Calculated properties

DFT-PBE predicts that Ge substituting for Ga in Ga2S2Te (I41md) (1 in 12) has a cell spin magnetic moment of 1 Bohr magnetons and a largest atomic spin magnetic moment of 0.165 Bohr magnetons.
DFT-PBE gives gallium on the germanium site in ordered Ge0.5Si0.5O2 (#18) (1 in 4) (remark: doubtful: the moment doesn't fit the electron count, so bands are partly filled on this k-mesh) a cell spin magnetic moment of 0.874 Bohr magnetons and a largest atomic spin magnetic moment of 0.090 Bohr magnetons.
DFT-r2SCAN predicts that palladium on the cobalt site in vanadium cobalt silicide (VCoSi) (#216) (12.5% Pd) (remark: doubtful) has a cell spin magnetic moment of 0.259 Bohr magnetons and a largest atomic spin magnetic moment of 0.039 Bohr magnetons.
PBE+D3(BJ) predicts that a neutral indium monovacancy (next to 1 In and 3 Se) in In3GaSe2S2 (#156) (32-atom cell) (remark: doubtful) has a cell spin magnetic moment of 0.498 Bohr magnetons and a largest atomic spin magnetic moment of 0.032 Bohr magnetons.
DFT-r2SCAN predicts that a neutral In vacancy (site 4 of 4) in In4Ga2P3As3 (P1) (24-atom cell) (remark: doubtful: the moment doesn't fit the electron count, so bands are partly filled on this k-mesh) has a cell spin magnetic moment of 1.556 Bohr magnetons and a largest atomic spin magnetic moment of 0.278 Bohr magnetons.
rev-vdW-DF2 predicts that nitrogen on the oxygen site (site 1 of 4) in ordered Hf0.5Ti0.5O2 (#11) (1 in 16) has a cell spin magnetic moment of 1 Bohr magnetons and a largest atomic spin magnetic moment of 0.471 Bohr magnetons.
DFT-PBEsol predicts that a neutral Zn vacancy (site 1 of 2) in 4H-ZnS (P63mc) (under +1.6% of biaxial strain in the (0001) plane, 32-atom cell) (remark: doubtful: the moment doesn't fit the electron count, so bands are partly filled on this k-mesh) has a cell spin magnetic moment of 0.567 Bohr magnetons and a largest atomic spin magnetic moment of 0.092 Bohr magnetons.
PBE+D3(BJ) predicts that a neutral rubidium monovacancy in rubidium gold selenide (RbAuSe) (#63) (under +1.6% of biaxial strain in the (100) plane, 24-atom cell) (remark: doubtful: the moment doesn't fit the electron count, so bands are partly filled on this k-mesh) has a cell spin magnetic moment of 0.777 Bohr magnetons and a largest atomic spin magnetic moment of 0.115 Bohr magnetons.